Computed values

Ag₂HgSnS₂Te₂ in Fmm2
functional: r²SCAN
lattice constant a: 8.486 Å
unit cell dimension b: 8.909 Å
lattice parameter c: 12.34 Å

Fe2Nb2O7 in C2/m, (010) surface, 4.0 Å film
functional: HSEsol
magnetic moment per atom: 0.73 μB/atom

Sn₂TeSe₆, neutral Se(Sn) in a sheet, 27-atom cell, from the pure elements
functional: r²SCAN
energy of formation: 2.06 eV

ZrSSe in Pm, Ta(Zr) (next to 4 S and 2 Se), 1 in 8
functional: GGA-PBEsol
remark: doubtful: the moment doesn't fit the electron count, so bands are partly filled on this k-mesh
net spin magnetic moment per cell: 0.630 μ_B
maximum local spin moment: 0.329 μ_B

GaB₂NAs₂ in P3m1, neutral V(B) (next to 1 N), 54-atom cell, from the pure elements
functional: SCAN+rVV10
remark: doubtful: it includes the strain energy of another functional's geometry
energy of formation: 2.41 eV

PtSnNb2S8 in Pm, sheet, 1 layer
functional: r²SCAN
vacuum work function: 5.94 eV

lithium magnesium indium selenide LiMg₂InSe₄ in Ama2
functional: GGA-PBEsol
enthalpy of formation: -1.01 eV/atom

La₃Pt₂Zn₄ intermetallic in C2/m, Ni(Pt), 1 in 6
functional: GGA-PBEsol
substitutional energy: 1.60 eV

Zr₈NO₂, thin film exposing the (101̄0) face, about 12 Å thick (on the ordered crystal's own axes)
functional: TM
vacuum work function: 3.22 eV

hafnium zirconium vanadium selenide Hf₂ZrV₂Se₁₀ in C2/m, freestanding sheet, 2 layers
functional: r²SCAN+rVV10
vacuum work function: 5.92 eV

Ir₂PtNiAl₄ intermetallic in P4mm, (110) surface plane, 4.2 Å film
functional: r²SCAN
computed VBM–CBM gap: 0.00 eV

niobium cobalt phosphide NbCoP in Pnma, (010) surface plane, 7.1 Å film
functional: mBEEF
vacuum work function: 4.40 eV